{"compound": "Co3La2NiP4", "space_group": "P-4m2", "method": "r2SCAN + spin-orbit coupling", "MAE per unit volume [MJ/m³]": -0.14, "magnetocrystalline anisotropy energy [meV per magnetic atom]": -0.13}
{"compound": "P4/nmm BiOF(001) with a P-4m2 CdZnTe2(100) [zincblende (110)] overlayer", "method": "r2SCAN+rVV10 with HSE06 band edges", "remark": "this method missed its lab check", "conduction band offset (film relative to the substrate) [eV]": 0.23}
{"compound": "CaIrO6Te", "space_group": "P-31c", "method": "r2SCAN shifted to the HSE06 gap", "direct optical absorption coefficient α at λ = 589 nm [per μm]": 14}
{"compound": "Co2InSc6", "space_group": "Immm", "method": "r²SCAN", "Curie temperature [K]": 61, "magnon bandwidth W [meV]": 288}
{"compound": "SrAgAu2Ga2", "space_group": "P-3m1", "method": "r²SCAN", "zz component of the Au electric-field-gradient tensor in its principal axis system [×10²¹ V/m²]": 9.91, "quadrupole asymmetry parameter for gold": 0.00, "unsigned quadrupole coupling constant (QCC) of Au [MHz]": 131, "highest ν_NQR(Au) [MHz]": 65.5}
{"compound": "Ba6AuAs2", "space_group": "C2/m", "system": "197Au Mössbauer spectrum", "method": "r2SCAN+rVV10", "Mössbauer quadrupole splitting of gold [mm/s]": 2.20, "zz component of the Au electric-field-gradient tensor in its principal axis system [×10²¹ V/m²]": 20.4, "quadrupole asymmetry parameter for gold": 0.31}
{"compound": "HfIrNiPt", "space_group": "Pmmm", "method": "r²SCAN", "zz component of the Ir electric-field-gradient tensor in its principal axis system [×10²¹ V/m²]": 11.5, "quadrupole asymmetry parameter for iridium": 0.91, "unsigned quadrupole coupling constant (QCC) of Ir [MHz]": 228, "highest ν_NQR(Ir) [MHz]": 128}
{"compound": "AuLaSb2", "space_group": "P4/nmm", "method": "r2SCAN+rVV10, Reuss's bound at 300 K", "bulk modulus B [GPa]": 69}
{"compound": "GaKO12P4", "space_group": "C2/m", "system": "absolute temperature 300 K", "method": "r²SCAN", "frequency at 50% cumulative lattice thermal conductivity [1/cm]": 63, "frequency at 90% cumulative lattice thermal conductivity [1/cm]": 318}
{"compound": "In2Se3-tet on Bi2Se3", "method": "r2SCAN+rVV10 with HSE06 band edges", "remark": "unreliable, as it has next to no gap", "conduction band offset (top layer relative to the bottom layer) [eV]": 1.489}
{"compound": "2D heterostructure BiI3/In2Se3-down", "method": "HSE06 with a spin-orbit shift", "calculated Eg(bottom layer) [eV]": 1.504, "calculated Eg(top layer) [eV]": 2.035}
{"compound": "Hf3SnO8", "space_group": "P2", "system": "Pm on Hf's site, site 1c at 0.5 0.5 0", "method": "r2SCAN with HSE06 band edges", "relaxation energy E_rel (electron capture, initial charge 0) [eV]": 1.19}
{"compound": "Immm Rb2PtS2(011) with a R-3m GeSb2Te4(0001) overlayer", "method": "r2SCAN+rVV10 with HSE06 band edges", "remark": "this method missed its lab check", "valence band offset (film relative to the substrate) [eV]": 0.20, "conduction band offset (film relative to the substrate) [eV]": -2.09}
{"compound": "TiAl3-type Pt3V", "method": "r2SCAN + spin-orbit coupling", "local orbital moment on V for spin quantisation along the c axis [μ_B]": 0.059}
{"compound": "LaRhSn5", "space_group": "P4/mmm", "method": "r²SCAN", "G [GPa]": 22.9, "elastic modulus [GPa]": 62.1, "A^U": 1.4}
{"compound": "Ca3Mn3O12SrTi", "space_group": "Amm2", "method": "r²SCAN", "Néel temperature [K]": 110, "magnetic ordering temperature in the mean-field approximation [K]": 231, "magnon bandwidth W [meV]": 48, "largest spin-wave velocity [km/s]": 15, "slowest magnon speed [km/s]": 8.0}